DFT results

a-InGaZnO<sub>4</sub> (low density, 5.24 g/cc), In atom (bonded to 5 O at 2.11 to 2.29 Å), defect-free, quenched sample 1
functional: r2SCAN with semicore states
remark: such values missed their lab check, which had only other elements; a learned potential made the glass
quadrupole coupling C_Q of ¹¹⁵In: 401 MHz